Computed values

optB88-vdW//rev-vdW-DF2 run on reaction HF* → F* + H* on Al-terminated θ-CuAl2(001) precovered with 10.9 F per nm², supercell area of 1.46 nm² (remark: not checked against measurements; the surface itself rearranges; the layer rearranges into a lower form than its reference; the layer has a lower arrangement that the search missed; the search may have missed a lower arrangement of the layer; may include a further rebuilding of the surface) finished: ΔE_rxn (species adsorbed separately) = -1.86 eV
DFT (LDA) run on polar orthorhombic (Pca21) HfO2 with Sc on 12.5% of the cation sites and Ta on 12.5% of the cation sites, stress-free, one quasi-random Hf24Sc4Ta4O64 cell finished: mean static dielectric constant at fixed strain = 22.1, clamped static relative permittivity along a (long axis) = 20.1, ε22(0), electronic plus ionic, at fixed strain = 24.5, ε33^S (static, polar axis c) = 21.9
r2SCAN with semicore states run on a-InGaZnO (In:Ga:Zn = 5:1:3), In atom (bonded to 6 O at 2.18 to 2.31 Å), pristine structure from quench run 3 (remark: such values missed their lab check, which had only other elements; a learned potential made the glass) finished: ¹¹⁵In quadrupole coupling C_Q (eQV_zz/h) = -95 MHz
DFT-r2SCAN run on (31-43) boundary between twin-related grains of close-packed hexagonal Hf (remark: this method missed its lab check; may depend on the cell's size) finished: grain boundary energy per unit area = 0.919 J m⁻², excess volume divided by interface area, δV = 0.18 Å